Computed values

r2SCAN gives Fe<sub>2</sub>Na<sub>2</sub>OSe<sub>2</sub> [I4/mmm] (calculated at 300 K) a 50% quantile of the κ<sub>L</sub>-weighted phonon frequency distribution of 66 cm⁻¹ and a 90% quantile of the κ<sub>L</sub>-weighted phonon frequency distribution of 149 cm⁻¹. r2SCAN predicts that HoNiBi [F-43m] (at 600 K) has a 50% quantile of the κ<sub>L</sub>-weighted phonon frequency distribution of 65 cm⁻¹ and a 90% quantile of the κ<sub>L</sub>-weighted phonon frequency distribution of 117 cm⁻¹. r2SCAN+U predicts that CrCa<sub>2</sub>SbO<sub>6</sub> [P2<sub>1</sub>/m] (calculated at 600 K) has a 50% quantile of the κ<sub>L</sub>-weighted phonon frequency distribution of 84 cm⁻¹ and a 90% quantile of the κ<sub>L</sub>-weighted phonon frequency distribution of 288 cm⁻¹. r2SCAN gives Ca2CuAlO5 [Ima2] (at 300 K) a 50% quantile of the κ<sub>L</sub>-weighted phonon frequency distribution of 77 cm⁻¹ and a 90% quantile of the κ<sub>L</sub>-weighted phonon frequency distribution of 300 cm⁻¹. r2SCAN+U predicts that SrCo<sub>3</sub>P<sub>4</sub>O<sub>14</sub> [P2<sub>1</sub>/c] (calculated at 300 K) has a 50% quantile of the κ<sub>L</sub>-weighted phonon frequency distribution of 60 cm⁻¹ and a 90% quantile of the κ<sub>L</sub>-weighted phonon frequency distribution of 164 cm⁻¹. r2SCAN gives CuY<sub>3</sub>GeS<sub>7</sub> [P6<sub>3</sub>] (calculated at 300 K) a 50% quantile of the κ<sub>L</sub>-weighted phonon frequency distribution of 42 cm⁻¹ and a 90% quantile of the κ<sub>L</sub>-weighted phonon frequency distribution of 92 cm⁻¹. r2SCAN gives Hg-1223 (HgCu<sub>3</sub>Ca<sub>2</sub>Ba<sub>2</sub>O<sub>8</sub>) (calculated at 600 K) a 50% quantile of the κ<sub>L</sub>-weighted phonon frequency distribution of 119 cm⁻¹ and a 90% quantile of the κ<sub>L</sub>-weighted phonon frequency distribution of 425 cm⁻¹. r2SCAN+U predicts that TbCrO3 [Pnma] (at 300 K) has a 50% quantile of the κ<sub>L</sub>-weighted phonon frequency distribution of 65 cm⁻¹ and a 90% quantile of the κ<sub>L</sub>-weighted phonon frequency distribution of 230 cm⁻¹.